First-principles data

We ran PBE on CsO6Se2 [Fd-3m] and found that its ΔHf is -0.65 eV/atom.
We ran PBE on orthorhombic LaO4Ta and found that its ΔHf is -3.26 eV/atom.
We ran PBE on MoRu [R-3m] and found that its ΔHf is 0.13 eV/atom.
When K2Na2V2O5 [P21/c] is calculated with PBE+U, the ΔHf is -2.00 eV/atom.
When CNTi2 [Pmm2] is calculated with MACE-MPA-0 (machine-learned potential), the ΔHf is -1.37 eV/atom.
When NbNCl [Pmn21] is calculated with TPSS (remark: doubtful: it includes the strain energy of another functional's geometry), the ΔHf is -0.95 eV/atom.
When ordered Ba0.5Sr0.5TiO3 [Pm] is calculated with MACE-MPA-0 (machine-learned potential), the ΔHf is -3.26 eV/atom.
When V3TiS4Se4 [P-6m2] is calculated with PBE+D3(BJ), the ΔHf is -0.91 eV/atom.